Computed values

| crystal | space group | system | measured | functional | remark | result |
|---|---|---|---|---|---|---|
| B4 Mn3 | Immm | - | formation enthalpy = -236.4 kJ/mol (orthorhombic, 298 K) | r²SCAN | doubtful | formation energy -0.4 eV per atom |
| Al2 Cu1 Ni1 Pt2 Ti2 | P-4m2 | point defect Ga_Cu, substituted fraction x = 1/4 | - | r2SCAN+rVV10 | - | density of states within about 0.4 eV of the Fermi level 0.545 states/eV per atom |